Within HISS, Sn₃AlLu₂O₆ (space group C2/m) (lattice parameters set to Lu₂ScSn₃O₆ values) is found to have a DOS within ~0.4 eV of EF of 0.107 states/eV per atom.
Within r²SCAN+D3(BJ), Pt₁₀TaHf (space group C2/m) (ε_biax = -1% in the (001) plane) is found to have a DOS within ~0.4 eV of EF of 0.700 states/eV per atom.
Within optB88-vdW, AuBaAs (space group P-6m2) is found to have a DOS within ~0.4 eV of EF of 0.130 states/eV per atom.
AgLiYBa (space group I4/mmm) was studied in GGA-PBEsol, where its DOS within ~0.4 eV of EF equals 0.974 states/eV per atom, its Voigt–Reuss–Hill shear modulus equals 14.84 GPa, its isotropic Young's modulus in the Voigt–Reuss–Hill (VRH) scheme equals 38.14 GPa, its maximum phonon frequency at Γ (simulation cell) equals 303.2 1/cm, its ΔE_mix vs. P4/mmm BaYAg₂ and P4/mmm BaYLi₂ equals -24.16 meV atom⁻¹ and its Hill-averaged Poisson ratio equals 0.285.
AlNi (space group Pmmn) was studied in SCAN, where its DOS within ~0.4 eV of EF equals 0.434 states/eV per atom.
TiO₃ (space group R-3m) was studied in MS-PBEl (remark: doubtful: the run may have ended in a false, metastable or unconverged electronic or spin state), where its DOS within ~0.4 eV of EF equals 0.987 states/eV per atom and its largest on-site spin moment equals 0.000 Bohr magnetons.
GaCdSc₂ (space group Immm) was studied in HSE, where its DOS within ~0.4 eV of EF equals 0.506 states/eV per atom.
Within r²SCAN, Cu₂PdY (space group Fm-3m) is found to have a DOS within ~0.4 eV of EF of 0.501 states/eV per atom.
Sc₄YLa₃Sb₄ (space group I4mm) was studied in DFT-LDA, where its DOS within ~0.4 eV of EF equals 1.162 states/eV per atom.
Rh₃NiRu₄P₄ (space group P-43m) was studied in r²SCAN+rVV10 (remark: doubtful), where its DOS within ~0.4 eV of EF equals 0.693 states/eV per atom.
PbFe (space group Cmmm) was studied in SOGGA11, where its DOS within ~0.4 eV of EF equals 0.914 states/eV per atom, its spin polarisation of the electronic states near the Fermi level equals -32.99 % and its largest on-site spin moment equals 2.308 Bohr magnetons.
NaCl-type SnAs was studied in HSE12, where its DOS within ~0.4 eV of EF equals 0.259 states/eV per atom.
Within vdW-DF-cx, SrCaSb4 (space group P-1) is found to have a DOS within ~0.4 eV of EF of 0.306 states/eV per atom and a ΔE_mix vs. P21/m SrSb₂ and P21/m CaSb₂ of 8.617 meV atom⁻¹.
ordered Pd₅Zn₀.₅Hg₀.₅ (space group C2/m) was studied in HSE, where its DOS within ~0.4 eV of EF equals 0.812 states/eV per atom.
Fe₂Ir₂CaSrGe₄ (space group C222) was studied in GGA-PBEsol (remark: doubtful: it relaxed to a cell whose proportions differ from the given one's by over 8%), where its DOS within ~0.4 eV of EF equals 0.685 states/eV per atom, its spin polarisation of the electronic states near the Fermi level equals -40.32 %, its Voigt–Reuss–Hill shear modulus equals 56.89 GPa, its isotropic Young's modulus in the Voigt–Reuss–Hill (VRH) scheme equals 145.2 GPa, its maximum phonon frequency at Γ (simulation cell) equals 278.2 1/cm and its largest on-site spin moment equals 0.847 Bohr magnetons.
Within HSE, Fe₄LaCa₃C₄ (space group I4mm) is found to have a DOS within ~0.4 eV of EF of 0.350 states/eV per atom.
Within GFN1-xTB (tight binding), Pt₃Se₄S₄ (space group R3) is found to have a DOS within ~0.4 eV of EF of 0.467 states/eV per atom and a maximum phonon frequency at Γ (simulation cell) of 393.0 1/cm.
Cu₂BeGeTe₄ (space group I-42m) was studied in rVV10, where its DOS within ~0.4 eV of EF equals 0.252 states/eV per atom.
Within AM05, InTi₃N₂ (space group P6₃/mmc) is found to have a DOS within ~0.4 eV of EF of 0.523 states/eV per atom.
Pd₂In₄MgSr (space group Immm) was studied in r²SCAN, where its DOS within ~0.4 eV of EF equals 0.365 states/eV per atom, its maximum phonon frequency at Γ (simulation cell) equals 332.5 1/cm and its ΔE_mix vs. Immm SrMg₅Pd₂ and Immm SrIn₅Pd₂ equals -64.73 meV atom⁻¹.
Within optB88-vdW, TiTa2V3N6 (space group P3m1) (on the lattice of TiTa2Nb3N6) is found to have a DOS within ~0.4 eV of EF of 0.362 states/eV per atom, a spin polarisation of the electronic states near the Fermi level of -9.81 % and a largest on-site spin moment of 0.505 Bohr magnetons.
MoW₃GeSi₇ (space group P4mm) was studied in HSE, where its DOS within ~0.4 eV of EF equals 0.064 states/eV per atom.
NbMo5 (space group P2/m) was studied in GGA-PBEsol, where its DOS within ~0.4 eV of EF equals 0.555 states/eV per atom.
TiAl2 (space group P63/mmc) was studied in revTPSS (remark: doubtful: the average over energy may be far from the value at the Fermi level itself, and can even change the other way), where its DOS within ~0.4 eV of EF equals 0.484 states/eV per atom.